Simulation summary

r²SCAN gives Si<sub>4</sub>B<sub>4</sub>O<sub>7</sub>N<sub>4</sub>H<sub>2</sub> in #2 a density of 1.95 g/cc, an energy relative to the most stable decomposition products of 15 meV/atom and an E<sub>coh</sub> of 6.17 eV per atom.

r²SCAN gives CaScHf2ON3 in P4/nmm a density of 8.69 g/cc, an energy relative to the most stable decomposition products of 50 meV/atom, an E<sub>coh</sub> of 6.79 eV per atom and a DOS at E<sub>F</sub> of 0.17 per eV per atom.

HSE gives Tm<sub>2</sub>Hf<sub>2</sub>O<sub>7</sub> (thulium hafnate) in #1 a density of 9.82 g/cc and an energy relative to the most stable decomposition products of 34 meV/atom.

r²SCAN gives ScCoGe in I4/mmm a density of 6.07 g/cc, an energy relative to the most stable decomposition products of 50 meV/atom, an E<sub>coh</sub> of 4.85 eV per atom and a DOS at E<sub>F</sub> of 0.33 per eV per atom.